| crystal | case | method | remark | mean Born charge of lanthanum [e] | mean Born charge of hafnium [e] | mean Born charge of oxygen [e] |
|---|---|---|---|---|---|---|
| charge-compensated La-doped tetragonal HfO2 (P42/nmc) with La on 6.25% of cation sites and vacancies on 1.56% of O sites | epitaxially strained to the (111) plane of the polar phase at +1% biaxial strain, in its own lowest-energy orientation, single Hf30La2O63 SQS | r2SCAN+rVV10 | the tetragonal cell is distorted, and is tetragonal only on average | 4.22 | 5.20 | -2.61 |